Computed values

| Formula | Space group | System | Functional | Remark | ω_max(Γ) [cm^-1] | experiment |
|---|---|---|---|---|---|---|
| hexagonal NiSb | - | +2% axial strain along [0001] at fixed cross-section | MACE-MPA-0 (machine-learned potential) | without LO-TO splitting | 222 | - |
| tetragonal ZnF₂ | - | - | DFT (PBE) | without LO-TO splitting | 484 | highest zone-centre phonon 522 cm⁻¹ (rutile, single crystal, B2g, Raman) |
| ZnHgBr₄ | - | 2D form | PET-MAD-S 1.6 (machine-learned potential) | without LO-TO splitting | 178 | - |
| Lu₂ScTl₉ | P3̄m1 | - | PET-MAD-S 1.6 (machine-learned potential) | without LO-TO splitting | 132 | - |